DFT results

orthorhombic NbPt₂Al₃ [Pmc2₁, No. 26], (110) slab, 7.4 Å thin film by GGA-PBEsol (remark: doubtful: it includes the strain energy of another functional's geometry) -> surface energy 1.61 J/m2